Calculated properties

* zinc-blende boron nitride, N(B) center, charge -1, spin 1/2, about Cs symmetry, nucleus: B with 4 N at 1.48 to 1.58 Å, 1.48 Å from the atom with the most spin, mean of 2 alike: HSE quadrupole coupling eQVzz/h of ¹¹B -0.80 MHz, field-gradient asymmetry η 0.23, net spin on the atom (in its Voronoi cell) 0.002 electrons, net s spin on the atom (in its PAW sphere) -0.003 electrons, net p spin on the atom (in its PAW sphere) -0.007 electrons
* aqueous conversion of [Ti(C6H4O2)(OH)(H2O)4]⁺ (pentagonal bipyramidal, singlet, ligand bound by 2 phenolic O) to [Ti(C6H5O2)(OH)2(H2O)3]⁺ (octahedral, singlet, ligand bound by 1 phenolic O, protonated at phenolic O), balanced by liquid water; ligand, in any protonation state: catecholate: ωB97M-V/SMD//B3LYP-D4 with no outer waters (remark: not checked against measurements) standard Gibbs energy change at 25 °C -10.3 kJ/mol
* wurtzite aluminum nitride, Li(Al)-Mg(Al) associate, charge 0, spin 3/2, about Cs symmetry, nucleus: N with 3 Al at 1.86 to 1.87 Å and 1 Li at 2.03 Å, 3.08 Å from the atom with the most spin: r2SCAN on HSE06 geometries (remark: in a test radical the isotropic part was over 25% off the all-electron value) isotropic ¹⁴N hyperfine coupling a 7.42 MHz, axial ¹⁴N hyperfine coupling b (A∥ = a + 2b) 2.92 MHz
* 4H-silicon carbide, Ge(Si)-V(C) associate, hk configuration, Si(h) and C(k) sites, total magnetic moment 1 μ_B for q = +1 and 0 μ_B for q = 0: r2SCAN + one-dimensional multiphonon theory with HSE06 coupling (remark: from an extrapolated curve; such values missed their lab check badly, and real capture can be far faster) direct multiphonon capture cross-section at 300 K (hole capture at charge 0) 6.5e-17 cm²
* amorphous Si3N4 with 4.3 NH2 and 4.3 NH per nm², reaction NH2* + H2O2 → OOH* + NH3 (surface group's replacement), 1.16 nm² cell: RPBE//r2SCAN+rVV10 (remark: not checked against measurements; its edge-sharing tetrahedra may be unusually reactive; one patch of a glass that a learned potential made) activation barrier (from the adsorbed state) 1.23 eV, transition-state energy (relative to the separated reactants) 0.93 eV, reverse barrier (from the adsorbed products) 1.22 eV
* titanium trialuminide (#139), K in solid solution, Δμ_i ≤ 0 and vacancy E_f ≥ 0 as the only bounds on the rich limits, no limits from other compounds: optB86b-vdW on r2SCAN geometries (remark: the same calculation in r2SCAN missed its lab check) equilibrium activation energy of diffusion by Al vacancies, from its most stable site (Ti-rich) 2.61 eV, equilibrium activation energy of diffusion by Al vacancies, from its most stable site (Al-rich) 4.42 eV
* SiHCl3 adsorbed on Ru/Si-terminated CsCl-type RuSi(110) precovered with 16.5 Ru per nm², 0.97 nm² cell: rev-vdW-DF2 (remark: the program warned about an electronic state; an adsorbed state may be short-lived; it may split as it lands) net Bader charge on the adsorbate 0.00 e, work function change on adsorption -1.20 eV, highest harmonic wavenumber of the adsorbate 2219 cm-1
* rutile stannic oxide, Ca(Sn) center, charge -1, spin 1/2, about Cs symmetry, nucleus: O with 2 Sn at 2.12 to 2.14 Å and 1 Ca at 2.37 Å, with the most spin: r2SCAN on HSE06 geometries (remark: in a test radical the isotropic part was over 25% off the all-electron value) isotropic ¹⁷O hyperfine coupling a -85.1 MHz, axial ¹⁷O hyperfine coupling b (A∥ = a + 2b) -108 MHz
* am-Al2O3 with a surface OH concentration of 7.2 per nm², surface Al atom (bonded to 4 O, and to C of the adsorbate; 1.6 Å below the adsorbate-free surface's top heavy atom) beside adsorbed MgCp2 (with a ligand detached from its metal), surface coverage 0.90 nm⁻²: r2SCAN+rVV10 (remark: one small patch, and a learned potential made the glass; the surface is metastable, as it has a lower form; partly dissociated, with a bond stretched by over 18%; a bond of the surface opens) shortest bond length Al-O 1.87 Å, longest bond length Al-O 1.96 Å, bond length Al-C (to the adsorbate) 2.08 Å
* (2×1)-reconstructed Ge(100) surface with one Ge–OH and one Ge–H per dimer, all Ge–OH on the same side of the row, F atom (bonded to Ge of the surface) of reacted NF3 (split into F2N (on Ge) and F (on Ge)), surface coverage 0.78 nm⁻²: r2SCAN on r2SCAN+rVV10 geometries (remark: other products may be lower) Bader charge of F (ground state) -0.71 e, Bader charge of F (with the core hole, counting its charge) 0.01 e, adsorbate's gain of Bader electrons with the core hole (which overstates the charge transfer) 0.30
* CH2CHCC* + O* → CHCHCC* + OH* step on the (100) surface of Rh: rev-vdW-DF2 C-H distance in the transition state (breaking bond) 1.35 Å, H-O distance in the transition state (forming bond) 1.33 Å, magnitude of the transition state's imaginary frequency (rigid slab) 1436 cm-1, net Bader charge on the adsorbate in the transition state -1.14 e, zero-point correction to the forward barrier -0.14 eV
* amorphous In-Ga-Zn oxide (In:Ga:Zn = 1:3:6), O atom (bonded to 1 Ga and 3 Zn; 2.39 Å from the defect) at an O vacancy holding one H (charge -1; as H on metal; the missing O was bonded to 1 In, 1 Ga and 2 Zn; nearest metals Zn at 1.6 Å, Zn at 1.8 Å, Ga at 2.2 Å, In at 2.3 Å and Zn at 2.6 Å): r²SCAN (remark: such values missed their lab check; a learned potential made the glass; it may ionize in a larger cell; metals trap two of the electrons, and in HSE06 such forms are almost never as stable as charge +1) quadrupole coupling C_Q of ¹⁷O 1.41 MHz, field-gradient asymmetry η 0.57